Computed values

Within LAK on r²SCAN geometries, orthorhombic MgZnO2 (Pmc2₁) doped with Si at 3.12% of the Zn sites, i.e. 6.6×10²⁰ Si per cm³ (ordered alloy, periodic dopants in charge state q = 0, undoped lattice parameters from r2SCAN, w/o SOC) (remark: the same calculation in HSE06 missed its lab check) is found to have an optical mass for E ∥ a in the rigid-band model of the undoped crystal at matched electron density of 0.496 m_0, a rigid-band optical effective mass of the undoped host along the b axis at the same electron density of 0.514 m_0 and an electron optical mass parallel to c for the rigid-band host at equal carrier concentration of 0.505 m_0.